Computed values

At the revTPSS level, ordered W0.5Mo0.5Ru (space group #47) (lattice parameters set to WMoPt2 values) shows a density of states within about 0.2 eV of the Fermi energy of 1.205 states/eV per atom and an average electron speed at the Fermi level of 4.335 10⁵ m/s.
According to mBEEF, TaMo4 (space group #139) has a density of states within about 0.2 eV of the Fermi energy of 0.439 states/eV per atom.
At the MS-B86bl level, Cu5Sn (space group #216) shows a density of states within about 0.2 eV of the Fermi energy of 0.406 states/eV per atom.
At the DFT (r2SCAN) level, Al4AsSbBi2 (space group #10) (external pressure of 2 GPa) shows a density of states within about 0.2 eV of the Fermi energy of 0.411 states/eV per atom.